Calculated properties

O8 Ti1 V3 (space group Pm, monoclinic), strained +2.4% in shear between [100] and [010]; r2SCAN; mean nearest-neighbor separation 1.774 angstrom; minimum first-shell coordination distance d_min of V 1.681 angstrom; longest V bond length in the first coordination shell 1.940 angstrom
Ge1 La1 N1 O2 (space group Pmma, orthorhombic), at the lattice parameters of LaTiNO2; r2SCAN; mean nearest-neighbor separation 2.091 angstrom; mean Ge-site bond distance (CN = 6) 1.985 angstrom
hexagonal tungsten silicide (space group P6_222, hexagonal), +2% strain along [0001], no Poisson relaxation; r2SCAN; mean nearest-neighbor separation 2.602 angstrom; minimum first-shell coordination distance d_min of W 2.614 angstrom; longest W bond length in the first coordination shell 2.668 angstrom
Cr1 Hf8 (space group I4/mmm, tetragonal), at the lattice parameters of Nb8Cr; r2SCAN; mean nearest-neighbor separation 2.742 angstrom; mean distance between the Hf site and its first-shell neighbors 2.945 angstrom
B1 Ir3 Sm1 (space group Pm-3m, cubic), +1.5% (001) biaxial strain, out-of-plane dimension fixed; PBEsol; mean nearest-neighbor separation 2.296 angstrom; minimum first-shell coordination distance d_min of B 2.104 angstrom; longest B bond length in the first coordination shell 2.136 angstrom
CoPd5 (space group Cmmm), spins up-up-down; PBEsol; mean nearest-neighbor separation 2.668 angstrom
AsNi2GaO6 (space group R3), on the lattice of SbNi2GaO6; r2SCAN; mean nearest-neighbor separation 1.917 angstrom; mean As-site bond distance (CN = 6) 1.901 angstrom
AgHg2GaS2Se2 (space group Cm), on the lattice of AgCd2GaS2Se2; HSE06; mean nearest-neighbor separation 2.443 angstrom; mean Hg-site bond distance (CN = 4) 2.635 angstrom
Ba1 Cs2 Pb2 Te4 (space group C2/m, monoclinic), strained +1.2% in shear between [001] and [010]; HSE06; mean nearest-neighbor separation 3.238 angstrom; minimum first-shell coordination distance d_min of Ba 3.472 angstrom; longest Ba bond length in the first coordination shell 3.509 angstrom
Cd2 S7 Sn5 (space group R3m, rhombohedral), at the lattice parameters of Cd2Zn5S7; r2SCAN; mean nearest-neighbor separation 2.466 angstrom; mean Sn-site bond distance (CN = 4) 2.565 angstrom
Ga1 Si1 V2 (space group P6_3/mmc, hexagonal), at the lattice parameters of Ta2GaSi; r2SCAN; mean nearest-neighbor separation 2.531 angstrom; mean V-site bond distance (CN = 6) 2.604 angstrom
stannic oxide (SnO2) (space group I4/m, tetragonal), strained +3.38% in shear between [100] and [001]; r2SCAN; mean nearest-neighbor separation 2.054 angstrom; minimum first-shell coordination distance d_min of Sn 2.045 angstrom; longest Sn bond length in the first coordination shell 2.111 angstrom
As1 Ga6 N2 P3 (space group P3m1, trigonal), strained +4.5% in shear between [1-100] and [0001]; r2SCAN; mean nearest-neighbor separation 2.172 angstrom; minimum first-shell coordination distance d_min of P 2.283 angstrom; longest P bond length in the first coordination shell 2.352 angstrom
lead tetroxide (Pb3O4) (space group Pbam, orthorhombic), +1% strain along [100], no Poisson relaxation; HSE06; mean nearest-neighbor separation 2.204 angstrom; minimum first-shell coordination distance d_min of O 2.143 angstrom; longest O bond length in the first coordination shell 2.495 angstrom
cubic Hf3N4 (space group I-43d), +3% biaxial strain in the (110) plane, other dimensions held; HSE06; mean nearest-neighbor separation 2.173 angstrom; minimum first-shell coordination distance d_min of Hf 2.170 angstrom; longest Hf bond length in the first coordination shell 2.623 angstrom
lanthanum monoantimonide (LaSb) (space group Pm-3m, cubic), at the lattice parameters of LaAs; r2SCAN; mean nearest-neighbor separation 3.240 angstrom; mean Sb-site bond distance (CN = 8) 3.240 angstrom
Cd1 Cs1 La1 Te3 (space group Cmcm, orthorhombic), +1.5% strain along [100], no Poisson relaxation; HSE06; mean nearest-neighbor separation 3.095 angstrom; minimum first-shell coordination distance d_min of Cd 2.813 angstrom; longest Cd bond length in the first coordination shell 2.926 angstrom
Ni3 Pd1 Sc4 (space group R-3m, rhombohedral), -3% (0001) biaxial strain, out-of-plane dimension fixed; r2SCAN; mean nearest-neighbor separation 2.673 angstrom; minimum first-shell coordination distance d_min of Ni 2.665 angstrom; longest Ni bond length in the first coordination shell 3.128 angstrom
Cd2 Hg2 S1 Se3 (space group Pm, monoclinic), at the lattice parameters of Mg2Hg2Se3S; HSE06; mean nearest-neighbor separation 2.567 angstrom; mean Cd-site bond distance (CN = 4) 2.599 angstrom
Au2 Hf1 Ti1 (space group C2/m, monoclinic), +3.6% strain along [100], no Poisson relaxation; r2SCAN; mean nearest-neighbor separation 2.864 angstrom; minimum first-shell coordination distance d_min of Hf 2.881 angstrom; longest Hf bond length in the first coordination shell 3.841 angstrom
As2 Ga5 Sb3 (space group I-4m2, tetragonal), +2.4% strain along [110], no Poisson relaxation; HSE06; mean nearest-neighbor separation 2.588 angstrom; minimum first-shell coordination distance d_min of Ga 2.529 angstrom; longest Ga bond length in the first coordination shell 2.648 angstrom
Co1 Fe3 Mn1 (space group I4mm, tetragonal), at the lattice parameters of MnFe3Pt; PBEsol; mean nearest-neighbor separation 2.486 angstrom; mean Co-site bond distance (CN = 14) 2.684 angstrom
MnBPb (space group P21/m), spins up-down-up-down; PBEsol; mean nearest-neighbor separation 2.197 angstrom
Hf3Pt (space group Pm-3n), on the lattice of Ti3Pt; r2SCAN; mean nearest-neighbor separation 2.588 angstrom; mean Hf-site bond distance (CN = 14) 2.921 angstrom